| crystal | symmetry | case | functional | local magnetic moment on Au [Bohr magnetons] |
|---|---|---|---|---|
| nickel (Ni) | Fm3̄m | solute element Au at the (111)-oriented free surface, vicinal (332) face without reconstruction, 11.3 Å terraces separated by close-packed B ledges (triangular microfacets), one Au solute per 7.3 Å of ledge, replacing an outermost-layer Ni atom at the centre of the terrace | r2SCAN+rVV10 on rescaled PBEsol geometries | 0.0 |